Calculated properties

Compound; Symmetry; Case; Theory; Remark; Result
Ga₂InNAs₂; Imm2; -; PET-OMAD-S (machine-learned potential); -; ω_max(Γ) of the simulation cell 576.5 cm-1
CsK₂Cl₃; P-3m1; -; PET-MAD-S 1.6+D3(BJ) (machine-learned potential); -; average volume per atom 33.7 Å³ per atom
SnWO5; Cm; -; AM05; -; average volume per atom 14.4 Å³ per atom
CsKZnO2; I4mm; -; r2SCAN meta-GGA; -; average volume per atom 23.9 Å³ per atom
BaZn₄Si₃; P4/mmm; -; GGA-PBEsol; -; ρ(300 K) 25.1 μΩ-cm
Sc₂In₂AlN₅; R-3m; -; GGA-PBEsol; -; "lowest zone-centre optic mode frequency (negative when imaginary) 94.42 cm-1; orientationally averaged electronic relative permittivity εr,∞ 8.898; directionally averaged long-wavelength refractive index 2.983"
ullmannite-type IrSbS; -; -; DD-r2SCANH; -; theoretical lowest direct bandgap 2.207 eV
Sm₂ZnIn; P4/mmm; -; GGA-PBEsol; -; average volume per atom 26.0 Å³ per atom
La₂GaSi₂; P4/mbm; -; r2SCAN meta-GGA; doubtful: the k-mesh, or the interpolation on it, may be too coarse; DOS near EF (about ±0.2 eV) 0.496 states/eV per atom
B₂NP; Pmn2₁; -0.75% strain applied along the [010] axis; HLE17; -; theoretical band-gap energy 1.49 eV
SnCu; R-3m; -; HSE06 hybrid DFT; doubtful: it includes the strain energy of another functional's geometry; relative total energy (P63/mmc phase taken as zero) 150.4 meV atom⁻¹
Rb₂Li₂TeSe; Imma; -; PET-OMat-S (machine-learned potential); -; "Hill-averaged shear modulus GH 11.52 GPa; Hill-averaged Young's modulus 28.47 GPa; ω_max(Γ) of the simulation cell 322.6 cm-1; mixing enthalpy with respect to P4/nmm RbLiTe and P4/nmm RbLiSe 9.340 meV atom⁻¹; isotropic Poisson ratio (VRH) 0.236; polycrystalline P-wave velocity 3.053 km/s"
SrCuAgTe2; I-4m2; -; WC; doubtful: it includes the strain energy of another functional's geometry; mixing enthalpy with respect to I4/mmm SrAg₂Te₂ and I4/mmm SrCu₂Te₂ 32.91 meV atom⁻¹
Ca2ZrFeO6; Fm-3m; on the lattice of Ba2ZrFeO6; PET-OMat-S (machine-learned potential); without LO-TO splitting; maximum zone-center phonon frequency (no LO-TO splitting) 634 cm-1
PbGeTe₄; I422; (001) biaxial strain, ε∥ = +1%, ε⊥ = 0; LDA+SOC; -; DOS near EF (about ±0.2 eV) 0.212 states/eV per atom
GeTiO₄; Cc; -; GGA-PBEsol; -; lowest zone-centre optic mode frequency (negative when imaginary) 13.44 cm-1